formula	symmetry	case	theory	remark	result	lab value
ordered Hf₀.₅Zr₀.₅Sb₀.₅As₀.₅	P-6m2	(11-20) facet, 3.9 Å film	DFT-r2SCAN	-	D(E) averaged from about 0.2 eV below to about 0.2 eV above EF 0.538 states/eV per atom	-
Ru₂PtGa₄	I4/mmm	-	DFT-r2SCAN	-	D(E) averaged from about 0.4 eV below to about 0.4 eV above EF 0.379 states/eV per atom	-
thortveitite-type scandium pyrogermanate	-	Pb dopant on a Sc site (PbSc), 1 in 6	DFT-PBEsol	-	ΔE_sub 6.98 eV	-
Co	R-3m	(0001) surface, 6.7 Å film	DFT-r2SCAN	-	surface energy γ 2.29 J/m^2	Co (Fm-3m): mean surface energy 2.282 J/m² (high temperature, near melting point)
InGaAlN₃	Cc	Hg dopant on an In site (HgIn), 1 in 6	HSEsol	doubtful	theoretical energy gap between occupied and unoccupied states 0.749 eV	-
ZrNiGe₂	P4/nmm	Ti dopant on a Zr site (TiZr), 1 in 8	DFT-r2SCAN	-	D(E) averaged from about 0.4 eV below to about 0.4 eV above EF 0.633 states/eV per atom	-
Ta₃TiRu₄Ni₄Pt₄	Immm	-	DFT-r2SCAN	-	mean separation ⟨d⟩ between titanium and its 12 closest neighbors 2.698 Å	-
Sr₆Ga₅N	R-3c	-	DFT-r2SCAN	-	E_form -0.59 eV per atom	-
Na₉TaV₂Te₁₂	P3m1	-	PET-MAD-S 1.6 (machine-learned potential)	-	bulk modulus B0 22 GPa	-
ordered BaPbHf₁.₅Zr₀.₅O₆	P-4m2	-	DFT-PBEsol	-	cell volume per atom 14.2 Å³ per atom	-
CeRh2Ge2	I4/mmm	(100) surface, 4.1 Å film	DFT-r2SCAN	doubtful	work function Φ 4.21 eV	-
epsilon-gallium(II) selenide	-	Ti dopant on a Ga site (TiGa) (site 1 of 2), 1 in 16	r2SCAN+rVV10	-	cell parameter a 3.770 Å; c lattice constant 16.07 Å; average of the 4 shortest interatomic distances from the doping site 2.489 Å; volume change per atom 0.772 %	-
Sc₆SeS₅	C2/m	(010) facet, 5.5 Å film	SG4	doubtful: it includes the strain energy of another functional's geometry	surface energy γ 1.20 J/m^2	-
Cs₂PtSSe	Imm2	Rb dopant on a Cs site (RbCs), 12.5% Rb	DFT-PBEsol	-	theoretical widest gap in the density of states around EF 1.051 eV; theoretical energy gap between occupied and unoccupied states 1.051 eV	-
MgSc₂TaN₄	P2/m	neutral N vacancy (VN) (next to 2 Mg, 3 Sc and 1 Ta), 32-atom cell	DFT-r2SCAN	-	D(E) averaged from about 0.4 eV below to about 0.4 eV above EF 0.186 states/eV per atom	-
B2 VRu	Pm-3m	Ti substituting for V, 1 in 16	DFT-r2SCAN	-	cell parameter a 2.991 Å; average of the 8 shortest interatomic distances from the doping site 2.597 Å; volume change per atom 0.473 %	-
ScNbFeGe₂	C2/m	-	DFT-r2SCAN	-	mean separation ⟨d⟩ between germanium and its 9 closest neighbors 2.671 Å	-
WGe₂ (tungsten digermanide)	I4/mmm	(101) facet, 6.1 Å film	DFT-r2SCAN	-	surface energy γ 1.67 J/m^2	-
ordered Hf₀.₅Zr₀.₅SnSe₄	-	two-dimensional crystal	vdW-DF3-opt2	-	mixing energy relative to isostructural ZrSnSe₄ and HfSnSe₄ sheets 0.067 meV/atom	-
Sc₄CoCu₃	P4/mmm	(110) facet, 6.7 Å film	DFT-r2SCAN	doubtful	work function Φ 3.60 eV	-
HfZr₂Ga₂	P4/mbm	(101) facet, 11.5 Å film	DFT-HSE06	-	D(E) averaged from about 0.2 eV below to about 0.2 eV above EF 0.687 states/eV per atom	-
Hf₂Ru	P4/mmm	(110) facet, 9.1 Å film	DFT-PBEsol	-	theoretical band gap 0.00 eV	-
Y3MnAl3Ge2	P-62m	(10-10) surface, 11.9 Å film	MS0	not the ground state; doubtful: it includes the strain energy of another functional's geometry	surface energy γ 1.24 J/m^2	-
NaCl-type neptunium monotelluride	-	(110) facet, 8.6 Å film	DFT-r2SCAN	-	net spin moment 2.33 μB/atom	-
Pd2Ni	C2/m	-	TASK	-	D(E) averaged from about 0.2 eV below to about 0.2 eV above EF 1.272 states/eV per atom; spin polarization near the Fermi level -82.19 %; maximum site-projected spin moment 1.004 μ_B	-
Mg₂Sc₃Ni₃	P6₃/mcm	Mn dopant on a Ni site (MnNi), 1 in 12	MACE-MPA-0 (machine-learned potential)	-	ΔE_sub 1.42 eV	-
CrPd₅P	P4/mmm	-	TASK	-	D(E) averaged from about 0.4 eV below to about 0.4 eV above EF 0.559 states/eV per atom; spin polarization near the Fermi level 61.99 %; maximum site-projected spin moment 3.827 μ_B	-
Sc2Al3InTe8	C2/m	-	PET-MAD-S 1.6 (machine-learned potential)	-	polycrystalline transverse sound velocity 2.002 km/s; elastic Debye temperature θD 213.5 K	-
La₃Pd₄	P2₁/m	-	DFT-r2SCAN	-	D(E) averaged from about 0.4 eV below to about 0.4 eV above EF 0.595 states/eV per atom	-
PtCu₃Zn	C2/m	-	DFT-PBEsol	-	D(E) averaged from about 0.2 eV below to about 0.2 eV above EF 0.332 states/eV per atom	-
SrNiTeO₆	P312	-	DFT-PBEsol	doubtful	ε(0) 10.7	-
HfZr3CN3	P4mm	(110) surface, 11.4 Å film	r2SCAN+SOC	-	work function Φ 2.36 eV	-